MoSi<sub>8</sub>TiZr<sub>2</sub> in Amm2 by WC => calculated band gap 0.00 eV
ordered GaSb<sub>0.25</sub>P<sub>0.75</sub> in P-43m by HSE06 => calculated band gap 1.11 eV
Ge<sub>2</sub>SSe<sub>7</sub>Sn<sub>2</sub> in Cm, +3% [001] uniaxial strain by revPBE+D3(BJ) => calculated band gap 0.00 eV
HfS<sub>4</sub>Sn in P-3m1, (0001)-plane biaxial strain: +1.2% by PBE0 => calculated band gap 2.43 eV